First-principles data

- Ni3PtBa2 (space group R-3m), uniaxially strained by +2% along [0001]: DFT-r2SCAN mean transverse strain -0.720 %
- InSc2Se (space group R-3m), uniaxially strained by -3% along [11-20]: DFT-r2SCAN mean transverse strain 0.932 %